Cu in Fm-3m, cleavage through a sheet of Sn on Cu sites in the (111) plane, 4.52 Sn per nm² or 1 per 4 primitive cells of the plane, neutral cell, cut between atomic planes 2.06 Å apart
functional: r2SCAN
unrelaxed separation energy at an opening displacement of 0.25 Å: 0.231 J/m2
unrelaxed separation energy at an opening displacement of 0.45 Å: 0.548 J/m2
unrelaxed separation energy at an opening displacement of 0.65 Å: 0.871 J/m2
unrelaxed separation energy at an opening displacement of 0.9 Å: 1.226 J/m2
unrelaxed separation energy at an opening displacement of 1.4 Å: 1.727 J/m2
unrelaxed separation energy at an opening displacement of 2.2 Å: 2.087 J/m2